RuGe2 (Cmce, orthorhombic)
functional: r²SCAN
energy of formation: -0.06 eV/atom

SnSi2 (Fm-3m, cubic), under 3 GPa
functional: PW91
remark: doubtful: it includes the strain energy of another functional's geometry
enthalpy relative to the Imma structure: 609.9 meV/atom

MgZnO2 (P4/mmm, tetragonal), +1.5% (001) biaxial strain
functional: LDA+U
remark: without LO-TO splitting
top optical phonon: 539 cm-1

V2Ti2CN (Pm)
functional: MACE-MPA-0 (machine-learned potential)
bulk modulus: 236 GPa